Computed values

DFT-PBEsol predicts that fluorine incorporated on the nitrogen sublattice in cubic copper nitride (sublattice concentration 1/8) (remark: doubtful: two programs disagree under PBEsol) has a substitution energy E_sub of -1.60 eV. DFT-r2SCAN gives germanium incorporated on the nickel sublattice in FeNi₂S₄ [I4₁/amd, tetragonal] (sublattice concentration 1/8) (remark: doubtful: it includes the strain energy of another functional's geometry) a substitution energy E_sub of 0.96 eV. SOGGA11 gives phosphorus incorporated on the oxygen sublattice (2-fold site) in rubidium iodate (RbIO₃) [Pmn2₁, orthorhombic] (sublattice concentration 1/24) (remark: doubtful: it includes the strain energy of another functional's geometry) a substitution energy E_sub of 3.17 eV. DFT-HSE06 gives silicon incorporated on the aluminum sublattice (next to 9 Al and 3 Cu) in CoCuAl₄ [P3m1, trigonal] (sublattice concentration 1/16) (remark: doubtful) a substitution energy E_sub of 0.47 eV.